Calculated properties

r²SCAN+rVV10 gives a Br atom (bonded to Br) of intact adsorbed Br2 on β-Si3N4(0001) with 6.0 NH2 and 6.0 NH per nm² (coverage 0.67 per nm²) a r(Br-Br) of 2.48 Å and a perpendicular height above the outermost heavy atom of the adsorbate-free substrate of 2.7 Å.